Calculated properties

At the HSE06 hybrid DFT level, the (010) face of VTaO5 (space group P2_1/m) (5.6 Å thick layer) shows a calculated energy band gap of 3.49 eV.
At the DFT-LDA level, Pb3SnS4 (space group Pm-3m) shows a volume per atom of 24.6 Å3/atom.
At the r2SCAN meta-GGA level, Sb4S3Te3 (space group Cm) shows a calculated energy band gap of 0.36 eV.
According to DFT-LDA, the (100) surface of BaMnGe (space group P4/nmm) (9.9 Å film) (remark: doubtful: this method may have relaxed the cell to another structure than the given one) has a workfunction of 2.77 eV.